The band of the O-H stretch of weakly hydrogen-bonded OH bonded to Si (the lower in wavenumber of 2 such; one mode per cell) at the reacting site after the step Hf-O-H* + AlMe3 → Hf-O-AlMe2* + CH4 (earlier: HfCl4 binds at O-H and loses Cl as HCl, then H2O replaces the grafted group's Cl with OH, releasing HCl (three times)) on α-cristobalite SiO2(101) with 4.9 single silanols per nm² (1.6 nm² cell) was studied in r2SCAN+rVV10 (remark: not checked against measurements; the product may have lower forms), where its per-cell infrared absorption intensity for light polarized normal to the surface equals 150 km/mol.